Calculated properties

vdW-DF2 run on Rb2CsNbO4 in Aem2, #39 finished: directionally averaged hole effective mass (harmonic mean) = 3.051 m₀
r²SCAN run on SnGe2SeTe2 in Cm finished: mean atomic volume = 28.3 A^3/atom
rSCAN run on SrAgAs in P6_3/mmc, #194 (remark: doubtful: the gap is so narrow that the bands may be crossed or inverted) finished: calculated VBM–CBM gap = 0.06 eV
MACE-MPA-0 (machine-learned potential) run on MnFe2Pt2Pd5 in P4/mmm finished: bulk modulus B = 182 GPa
RPA@r2SCAN run on Ca2Rh in Fm-3m, #225 finished: heat of formation = -0.14 eV atom⁻¹
EAM (force field) run on Ta3Pd2 in I4/mmm, #139 finished: bulk modulus B = 171 GPa
LDA run on CBrN in Pmmn (remark: doubtful) finished: directionally averaged hole effective mass (harmonic mean) = 1.942 m₀
PET-MAD-S 1.6 (machine-learned potential) run on BaLaS2Br in P4/nmm finished: single-crystal elastic constant C44 = 21.44 GPa, Poisson's ratio (Voigt–Reuss–Hill average) = 0.278, aggregate compressional wave velocity VP = 3.542 km s⁻¹, speed of sound (shear waves, polycrystal) = 1.964 km s⁻¹, ΘD (elastic) = 209.1 K
EAM (force field) run on Co3Pt2 in P-3m1 finished: mean atomic volume = 12.9 A^3/atom
r²SCAN run on BaNiPb3 in I4mm, #107 finished: heat of formation = -0.38 eV atom⁻¹
r²SCAN run on Mg2Ag3PdAl4 in P1, #1 finished: a = 5.290 angstrom, cell parameter along the b axis = 5.307 angstrom, c = 6.947 angstrom, ρ = 5.723 g/cm3, mean nearest-neighbor separation = 2.652 angstrom, shortest Pd–neighbor distance in the first coordination shell = 2.511 angstrom
MACE-MPA-0 (machine-learned potential) run on Y6GeTe3Se2 in C2/m, #12 finished: modulus of rigidity (Hill average) = 34.07 GPa, Young's modulus E in the Hill approximation = 86.02 GPa, Poisson's ratio (Voigt–Reuss–Hill average) = 0.262, aggregate compressional wave velocity VP = 4.246 km s⁻¹, speed of sound (shear waves, polycrystal) = 2.410 km s⁻¹, ΘD (elastic) = 265.8 K
HSE06 run on zinc hexafluorotitanate (ZnTiF6) in Fm-3m, #225, at 12 GPa finished: mean atomic volume = 13.4 A^3/atom
r²SCAN run on N-niobium pentoxide in C2/m, #12, ε_biax = +1% in the (001) plane finished: average electron effective mass = 0.73 m₀ [expt.: unstrained Nb2O5 (phase not stated): electron mass = 3 m_e (density-of-states)]
LDA run on Pt4CoNiCu8 in P2/m, #10 finished: DOS within ~0.4 eV of EF = 0.628 states/eV per atom, spin polarisation near the Fermi level = -34.58 %, maximum spin magnetic moment on a single atom = 1.527 Bohr magnetons
HSE06 run on Sr2Mn4Si3Ge in Amm2 finished: DOS within ~0.2 eV of EF = 0.378 states/eV per atom, spin polarisation near the Fermi level = 4.99 %, maximum spin magnetic moment on a single atom = 3.636 Bohr magnetons
PET-OMat-S (machine-learned potential) run on PtNiGe2 in Pm, #6, ε_biax = +2.4% in the (100) plane finished: mean atomic volume = 15.6 A^3/atom
TASK run on CsHfSb in P4/nmm, #129 finished: DOS within ~0.2 eV of EF = 0.852 states/eV per atom
HSE06 run on ordered Mg0.4Zn0.6S in Imm2, #44 finished: calculated VBM–CBM gap = 3.67 eV
rMS-RPBEl run on IrCo2Cu2Al in Imm2, #44 finished: DOS within ~0.2 eV of EF = 0.771 states/eV per atom, spin polarisation near the Fermi level = -41.56 %, maximum spin magnetic moment on a single atom = 1.729 Bohr magnetons
MACE-MPA-0 (machine-learned potential) run on Co3Ge2Se2 in R-3m, #166 finished: lowest optical-branch frequency at the BZ center (negative for an imaginary mode) = -93.98 cm-1
GGA-PBEsol run on Ta2MnIn in P4/mmm, #123 finished: bulk modulus B = 174 GPa
PET-OMat-S (machine-learned potential) run on Ti3MoAl2 in P4/mmm, #123 finished: heat of formation = -0.35 eV atom⁻¹
SG4 run on Ru4PtGa5 in P4/mmm, #123 finished: heat of formation = -0.40 eV atom⁻¹